Calculated properties

Formula	Space group	Method	Largest minus intermediate principal index of refraction
orthorhombic AcTeBr	No. 59	derived from perturbation theory for the dielectric response (r²SCAN)	0.191
monoclinic IrI₂Cl	No. 12	derived from perturbation theory for the dielectric response (r²SCAN)	0.239